Computed values

When fluorine incorporated in place of oxygen in an amorphous oxide of In, Ga and Zn in the atomic ratio 2:1:1 (O site, originally CN = 4 with r(O–Zn) = 1.99, 2.02 Å and r(O–In) = 2.15, 2.17 Å, EC − EF = 0, w.r.t. ½F2 and ½O2) is calculated with HSE06 (relaxed in HSE06) (remark: a learned potential made the glass; not checked against measurements; one site in one model), the defect formation energy, q = +1 is -0.76 eV.
We ran LAK on a V_O defect in the TiN(001)–a-HfO2–TiN(001) sandwich (in amorphous HfO2, 4.3 Å from the outermost electrode layer at interface 2, site with 3 Hf nearest neighbours, areal density 8.6×10¹³ cm⁻²) (remark: one site in one model; not checked against measurements) and found that its defect formation energy at the electrode Fermi level, referenced to O2 molecules is 6.61 eV, its ΔE(O at this site → O interstitial inside the metal electrode), negative if downhill is 8.52 eV, its reaction energy for O scavenging from this site by an existing N vacancy in the electrode (negative = exothermic) is 2.09 eV and its ΔE for O transfer from this site to the nearest interface (negative = exothermic) is 1.67 eV.
We ran PBEsol on S substitution for Si at the (110) TB in MnP-type NiSi (area per solute atom of 0.68 nm²) (remark: not checked against measurements; the fracture surfaces are metastable) and found that its change in Griffith work of interfacial separation per solute atom (Rice-Wang, negative if embrittling), solute at the energetically preferred site on either fracture surface is -2.13 eV.
We ran ωB97M-V//ωB97X-D3(BJ) on gaseous NiCl(NH2)⁺ (doublet, cation of: amidochloronickel) (remark: a ground state's spin is unsure; spin-contaminated) and found that its change in electronic energy from doublet to quartet is 0.02 eV.